1. Fe(NH3)2PO4 (P21/c): r2SCAN+U iron electric field gradient (V_zz) 1.04 ×10²¹ V/m², quadrupole asymmetry parameter for iron 0.37, phosphorus electric field gradient (V_zz) 0.34 ×10²¹ V/m², quadrupole asymmetry parameter for phosphorus 0.93
2. SrNiP2O7 (P21/c): DFT-HSE06 maximum absolute site-projected moment within Ni spheres 1.72 Bohr magnetons
3. monoclinic GeIrTe4 (C2/m, #12): r2SCAN+rVV10 interband ε_2 at 0.5 eV 30, interband ε_2 at 0.75 eV 26, interband ε_2 at 1 eV 28, interband ε_2 at 1.25 eV 29, interband ε_2 at 1.5 eV 29, interband ε_2 at 2 eV 23
4. hexagonal CuLaP (P6_3/mmc, #194): DFT-r2SCAN (remark: metallic, and in good metals electrons carry most of the heat) κ_e (Wiedemann–Franz, 300 K) 13 W/mK, B/G 1.51, longitudinal elastic wave velocity (v_l) 5.46 km s⁻¹, transverse acoustic velocity 3.24 km s⁻¹, average speed of sound 3.58 km s⁻¹, characteristic Debye temperature Θ 393 K, minimum lattice thermal conductivity κ_min 0.90 W/mK
5. orthorhombic Zn2ICl3 (Pmm2, #25): r2SCAN+rVV10 ΔH_f -1.20 eV/atom
6. rhombohedral Al8ZrC7 (R-3m, #166): DFT-HSE06 calculated minimum direct energy gap 1.04 eV, calculated band gap in the presence of spin-orbit coupling 0.30 eV, calculated direct gap E_g,dir with spin-orbit coupling included 1.04 eV
7. rhombohedral Ba2AsAt (R-3m, #166): r2SCAN+rVV10 shifted to the HSE06 gap calculated blueshift of the absorption onset from the bandgap 0.02 eV, photon energy at which the direct absorption coefficient reaches 10 μm⁻¹ 2.52 eV, α_direct at λ = 589 nm 5.3 per μm, ideal solar cell efficiency for a 0.5 μm thick absorber with direct absorption only 24.7 %
8. monoclinic Pb2Zn2KRb3 (Pm, #6): DFT-r2SCAN effective mass of electrons 0.45 m0
9. monoclinic PdSe2Br2 (C2/m, #12): r2SCAN+rVV10 atomic volume 24.5 A^3/atom
10. La3CmO7 (Cmcm): DFT-r2SCAN per-atom electron population of the occupied La(5d) states 1.1, La 5d-band center vs. VBM (occupied states) -2.87 eV, per-atom electron population of the occupied La(4f) states 0.2, La 4f-band center vs. VBM (occupied states) -1.86 eV, per-atom curium 6d orbital population (occupied states) 1.4, center of gravity of occupied Cm 6d states relative to the valence band edge E_v -3.60 eV
11. tetragonal InAg2Sr3 (P4/mmm, #123): DFT-r2SCAN stiffness coefficient c11 47.8 GPa, stiffness coefficient c12 22.2 GPa, stiffness coefficient c13 22.4 GPa, stiffness coefficient c33 49.7 GPa, stiffness coefficient c44 18.7 GPa, stiffness coefficient c66 19.8 GPa
12. Mg2PtAl6 (P-3m1): DFT-r2SCAN free-carrier plasma energy without interband screening 5.45 eV, smallest principal value of unscreened ħω_p 4.45 eV, lowest plasmon energy 15.52 eV, localized surface plasmon resonance quality factor −ε_1/ε_2 at 633 nm 0.41, solar absorptance of an opaque sample 29 %, luminous transmittance T_lum for a 10 nm thin film 15 %